wurtzite AlN alloyed with Ca and Si at 8.33% and 8.33% of the cation sites, respectively, film orientation (0001), +1% biaxial strain, single quasi-random Al₄₀Ca₄Si₄N₄₈ supercell, mono-domain by LDA (remark: the same calculation in r2SCAN+rVV10 missed its lab check) => out-of-plane d33,f of a substrate-clamped film 6.33 pm/V